r2SCAN+rVV10 predicts that a single Hf adatom at a close-packed step of Al(100) (remark: this method missed its lab check on barriers; the adatom is metastable, as it's lower once it enters or rearranges the surface; it may sink or react before it hops) has a hopping barrier along the step's foot of 0.274 eV, a barrier for descending the step by a hop, from its upper edge of 1.852 eV and a barrier for descending the step by exchange, from its upper edge of 0.095 eV.